Computed values

Crystal & Space group & Case & Theory & Defect formation energy [eV] \\
\hline
Sr2BiFeSe5 & Pnma & neutral Bi vacancy, Bi-rich & r²SCAN+rVV10 & 2.15 \\
Ti$_{4}$C$_{3}$N & Pm-3m & neutral V$_{\mathrm{N}}$ center, N-rich chemical potentials & r2SCAN & 3.03 \\
Zn2FeAl3O8 & R-3m & neutral Al vacancy, Al-rich & r2SCAN & 9.20 \\
Ni$_{3}$In$_{7}$ & Im-3m & neutral V$_{\mathrm{Ni}}$ center, Ni-rich chemical potentials & r2SCAN & 0.85 \\
Cd$_{3}$In$_{2}$Te$_{6}$ & C2 & neutral V$_{\mathrm{Te}}$ center, Te-rich chemical potentials & r²SCAN+rVV10 & 1.99 \\
wurtzite BeO & P63mc & neutral O vacancy, O-rich & r2SCAN & 8.01 \\
CuZn$_{2}$GaTe$_{4}$ & I-42m & neutral V$_{\mathrm{Cu}}$ center, Cu-rich chemical potentials & r2SCAN & 0.42 \\
AgFeMo$_{2}$O$_{8}$ & C2/c & neutral V$_{\mathrm{O}}$ center, O-rich chemical potentials & r²SCAN+rVV10 & 3.14 \\
Sn$_{3}$S$_{4}$ & C2/m & neutral V$_{\mathrm{S}}$ center, S-rich chemical potentials & r²SCAN+rVV10 & 1.26 \\
brownmillerite-type dicalcium aluminate & - & neutral V$_{\mathrm{Ca}}$ center, Ca-rich chemical potentials & r2SCAN & 8.65 \\
NiAu2GeO4 & P2/m & neutral O vacancy, O-rich & r²SCAN+U & 2.97 \\
Sc$_{4}$ZrN$_{4}$ & R-3m & neutral V$_{\mathrm{N}}$ center, N-rich chemical potentials & r2SCAN & 4.25 \\
Al$_{2}$Si$_{2}$O$_{7}$ & C2/c & neutral V$_{\mathrm{O}}$ center, O-rich chemical potentials & HSE06 & 5.82 \\
HoPdSn & P-62m & neutral V$_{\mathrm{Sn}}$ center, Sn-rich chemical potentials & r2SCAN & 2.44 \\
BiGeTe$_{3}$ & P-31m & neutral V$_{\mathrm{Te}}$ center, Te-rich chemical potentials & r2SCAN & 1.16 \\
InAsSe & Pm & neutral V$_{\mathrm{Se}}$ center, Se-rich chemical potentials & r²SCAN+rVV10 & 1.95 \\